Computed values

- cubic TiCu3S4 (P-43m), neutral Cu_i, 32-atom host supercell: DFT (PBEsol) density of states within about 0.4 eV of the Fermi energy 0.648 states/eV per atom